uncovered W(100) substrate, one impact of a neutral 8 eV He atom, normal incidence, impact line 1.29 Å from one top W atom and 1.64 Å from another top W atom, slab at 0 K, at peak force on the projectile | r²SCAN molecular dynamics (remark: one trajectory, not a mean) | force on the bombarding species 12.7 eV/Å | projectile distance to the closest tungsten atom 1.46 Å | depth of the projectile relative to the highest host atom (positive below, negative above) -0.74 Å | E_kin,proj 3.60 eV
pristine (-111) facet of m-HfO2, one impact of a neutral 25 eV Ar atom, 75° from the surface normal, b = 1.67 Å from Hf (0.9 Å below top) and b = 1.94 Å from O (0.4 Å below top), T_slab = 0 K, at the peak-force instant of the projectile | r²SCAN molecular dynamics (remark: one trajectory, not a mean) | force on the bombarding species 11.9 eV/Å | projectile distance to the closest hafnium atom 2.10 Å | depth of the projectile relative to the highest host atom (positive below, negative above) -1.05 Å
bare α-Al2O3(0001), one impact of a neutral 25 eV Ar atom, incident along the normal, aimed at a point 0.1 Å from the highest Al atom, on a line that passes 0.10 Å from Al at the top and 1.61 Å from O 0.1 Å below the top, slab at 0 K, at the moment of the greatest force on the projectile | r²SCAN molecular dynamics (remark: one trajectory, not a mean) | force on the bombarding species 51.0 eV/Å | projectile distance to the closest aluminum atom 1.47 Å | depth of the projectile relative to the highest host atom (positive below, negative above) -1.29 Å | E_kin,proj 5.39 eV